First-principles data

hexagonal MoReSn₂S₈ in P-6m2, no. 187, Bi_Mo, 1 of 4 replaced; rVV10; DOS within ~0.4 eV of EF 0.302 states/eV per atom
hexagonal Hf₂CSb in P6₃/mmc, no. 194, V_Hf⁰, 32-atom simulation cell; HSE06; DOS within ~0.4 eV of EF 0.386 states/eV per atom
Ni2B in I4/mcm, Ge substituting for Ni, 1 in 16; HSE06; DOS within ~0.4 eV of EF 0.307 states/eV per atom
orthorhombic HfTi₂Mo₉ in Immm, no. 71; HSE06; DOS within ~0.4 eV of EF 0.511 states/eV per atom; ΔH_mix relative to TiMo₃ (Immm) and HfMo₃ (Immm) 5.755 meV/atom